Computed values

Task: estimate the r2SCAN+rVV10 result for KInTe₂ [I4̄2d].
Answer: net moment 0.00 μB/atom

Task: estimate the r2SCAN+rVV10 result for PdCl2 [C2/m].
Answer: net moment 0.00 μB/atom

Q: What does PBE give for MnRh₃As [P4/nmm]?
A: The net moment is 0.00 μB/atom.

Task: estimate the r2SCAN+D4 result for Zr₂Ir₂BiSb [P3m1].
Answer: net moment 0.00 μB/atom

Task: estimate the PBE result for Cr2RuP [I-42m].
Answer: net moment 0.00 μB/atom

Q: What does r²SCAN give for Ti5Nb [P-62m]?
A: The net moment is 0.00 μB/atom.

Task: estimate the HSE06 result for Hf₂GeO₆ [C2/c].
Answer: net moment 0.00 μB/atom

Task: estimate the r2SCAN+D4 result for ZrTa₂Te₆ [P3̄1m].
Answer: net moment 0.00 μB/atom

Task: estimate the r²SCAN result for SrYbF4 [I41/amd].
Answer: net moment 0.00 μB/atom

Task: estimate the PBE result for chalcopyrite TlCuS₂ [I4̄2d].
Answer: net moment 0.00 μB/atom

Q: What does r²SCAN give for K2UF6 [P-62m]?
A: The net moment is 0.00 μB/atom.

Q: What does PBE give for A-site-ordered perovskite LuCu₃Fe₄O₁₂?
A: The net moment is 0.52 μB/atom.